{"compound": "rhombohedral ScInN2", "space_group": "R-3m", "method": "DFT (PBEsol)", "C13 [GPa]": 100.1, "C33 [GPa]": 375.4, "C44 [GPa]": 103.7}
{"compound": "tetragonal TaNbC2", "space_group": "P4/mmm", "method": "DFT (r2SCAN)", "C13 [GPa]": 137.6, "C33 [GPa]": 704.1, "C44 [GPa]": 185.5}
{"compound": "hexagonal ZrSiC2", "space_group": "P6_3mc", "method": "DFT (PBE)", "C13 [GPa]": 114.8, "C33 [GPa]": 250.9, "C44 [GPa]": 20.54}
{"compound": "tetragonal ZrMoN2", "space_group": "P4/mmm", "system": "using the ZrHfN2 cell parameters", "method": "DFT (PBEsol)", "C13 [GPa]": 108.3, "C33 [GPa]": 445.0, "C44 [GPa]": 84.18, "Hill-averaged Poisson ratio": 0.300, "polycrystalline longitudinal sound velocity [km/s]": 6.829, "polycrystalline transverse sound velocity [km/s]": 3.653}
{"compound": "rhombohedral Al2PAs", "space_group": "R3m", "method": "r2SCAN+D3(BJ)", "C13 [GPa]": 43.01, "C33 [GPa]": 169.7, "C44 [GPa]": 42.56, "Hill-averaged Poisson ratio": 0.261, "empirically predicted hardness H_V [GPa]": 7.311, "polycrystalline longitudinal sound velocity [km/s]": 6.951}
{"compound": "Al2NP", "space_group": "P-4m2", "system": "on the lattice of Ga2NP", "method": "DFT (PBE)", "C13 [GPa]": 68.93, "C33 [GPa]": 126.7, "C44 [GPa]": 76.74, "Hill-averaged Poisson ratio": 0.229, "polycrystalline longitudinal sound velocity [km/s]": 8.348, "polycrystalline transverse sound velocity [km/s]": 4.949}
{"compound": "tetragonal Pb2HfTiO6", "space_group": "P4/mmm", "method": "DFT (PBEsol)", "C13 [GPa]": 107.9, "C33 [GPa]": 335.1, "C44 [GPa]": 83.87}
{"compound": "rhombohedral ReSTe", "space_group": "R3m", "method": "r2SCAN+rVV10", "C13 [GPa]": 28.17, "C33 [GPa]": 51.08, "C44 [GPa]": 7.25, "Hill-averaged Poisson ratio": 0.314}
{"compound": "tetragonal WNbC2", "space_group": "P4/mmm", "system": "using the TaNbC2 cell parameters", "method": "DFT (PBEsol)", "C13 [GPa]": 133.0, "C33 [GPa]": 644.1, "C44 [GPa]": 153.1, "Hill-averaged Poisson ratio": 0.248, "polycrystalline longitudinal sound velocity [km/s]": 6.953, "polycrystalline transverse sound velocity [km/s]": 4.023}
{"compound": "tetragonal ZrTaC2", "space_group": "P4/mmm", "method": "DFT (r2SCAN)", "C13 [GPa]": 123.3, "C33 [GPa]": 608.2, "C44 [GPa]": 189.2, "Hill-averaged Poisson ratio": 0.208, "polycrystalline longitudinal sound velocity [km/s]": 7.364, "polycrystalline transverse sound velocity [km/s]": 4.473}
{"compound": "wurtzite MgO", "space_group": "P6_3mc", "system": "using the ZnO cell parameters", "method": "DFT (LDA)", "C13 [GPa]": 95.46, "C33 [GPa]": 194.8, "C44 [GPa]": 49.84, "Hill-averaged Poisson ratio": 0.335, "polycrystalline longitudinal sound velocity [km/s]": 8.382, "polycrystalline transverse sound velocity [km/s]": 4.179, "observed": "MgO (phase not stated): Poisson's ratio 0.18 (zero pressure); unstrained MgO (rock salt, Fm-3m): longitudinal speed of sound 9.67 km/s (300 K, Hill average of single-crystal constants, ultrasonic pulse), transverse speed of sound 6.05 km/s (polycrystal)"}
{"compound": "tetragonal YAlN2", "space_group": "P4/mmm", "method": "DFT (PBEsol)", "C13 [GPa]": 101.2, "C33 [GPa]": 365.0, "C44 [GPa]": 147.6}
{"compound": "tetragonal NaAgSe", "space_group": "P4/nmm", "method": "r2SCAN+rVV10", "C13 [GPa]": 30.38, "C33 [GPa]": 71.81, "C44 [GPa]": 17.93, "Hill-averaged Poisson ratio": 0.298, "polycrystalline longitudinal sound velocity [km/s]": 3.577, "polycrystalline transverse sound velocity [km/s]": 1.918}
{"compound": "trigonal NaAu3Se2", "space_group": "P-3m1", "method": "vdW-DF-cx", "C13 [GPa]": 20.62, "C33 [GPa]": 30.08, "C44 [GPa]": 18.06, "Hill-averaged Poisson ratio": 0.365, "polycrystalline longitudinal sound velocity [km/s]": 2.177, "polycrystalline transverse sound velocity [km/s]": 1.004}
{"compound": "hexagonal TaMoN2", "space_group": "P-6m2", "method": "DFT (PBEsol)", "C13 [GPa]": 219.6, "C33 [GPa]": 769.9, "C44 [GPa]": 159.4, "ħω_p (directional average) [eV]": 5.401, "basal-plane Drude plasma energy ħω_p [eV]": 5.274, "Drude plasma energy ħω_p along the c axis [eV]": 5.645}
{"compound": "hexagonal WMoO4", "space_group": "P-6m2", "method": "rev-vdW-DF2", "C13 [GPa]": 11.57, "C33 [GPa]": 54.21, "C44 [GPa]": 10.48, "Hill-averaged Poisson ratio": 0.267}
{"compound": "tetragonal SnSi9", "space_group": "I-4", "method": "GFN1-xTB (tight binding)", "C13 [GPa]": 65.11, "C33 [GPa]": 128.8, "C44 [GPa]": 54.01, "Hill-averaged Poisson ratio": 0.284, "empirically predicted hardness H_V [GPa]": 6.561, "polycrystalline longitudinal sound velocity [km/s]": 7.275}
{"compound": "Al4Se3S", "space_group": "P3m1", "method": "PBE+D3(BJ)", "C13 [GPa]": 9.47, "C33 [GPa]": 36.90, "C44 [GPa]": 8.40, "Hill-averaged Poisson ratio": 0.252}
{"compound": "trigonal MgCdHgTe3", "space_group": "P3m1", "method": "DFT (PBEsol)", "C13 [GPa]": 26.88, "C33 [GPa]": 62.83, "C44 [GPa]": 11.16, "Hill-averaged Poisson ratio": 0.351, "polycrystalline longitudinal sound velocity [km/s]": 3.130, "polycrystalline transverse sound velocity [km/s]": 1.499}
{"compound": "ZrSSe", "space_group": "P3m1", "method": "PBE+D3(BJ)", "C13 [GPa]": 9.85, "C33 [GPa]": 49.23, "C44 [GPa]": 13.98, "Hill-averaged Poisson ratio": 0.214}
{"compound": "rhombohedral Zn2SeTe", "space_group": "R3m", "method": "DFT (PBEsol)", "C13 [GPa]": 33.55, "C33 [GPa]": 104.4, "C44 [GPa]": 22.38, "Hill-averaged Poisson ratio": 0.302, "polycrystalline longitudinal sound velocity [km/s]": 4.037, "polycrystalline transverse sound velocity [km/s]": 2.150}
{"compound": "gamma-TiAl", "space_group": "P4/mmm", "method": "WC", "C13 [GPa]": 91.76, "C33 [GPa]": 177.9, "C44 [GPa]": 120.1, "Hill-averaged Poisson ratio": 0.255, "polycrystalline longitudinal sound velocity [km/s]": 7.396, "polycrystalline transverse sound velocity [km/s]": 4.243, "observed": "TiAl (γ, P4/mmm): Poisson's ratio 0.238"}
{"compound": "KTlI2", "space_group": "P-3m1", "method": "DFT (LDA)", "C13 [GPa]": 16.31, "C33 [GPa]": 27.53, "C44 [GPa]": 14.64}
{"compound": "rhombohedral LiAlSe2", "space_group": "R-3m", "method": "DFT (LDA)", "C13 [GPa]": 22.39, "C33 [GPa]": 88.71, "C44 [GPa]": 32.29, "Hill-averaged Poisson ratio": 0.206, "polycrystalline longitudinal sound velocity [km/s]": 5.052, "polycrystalline transverse sound velocity [km/s]": 3.073}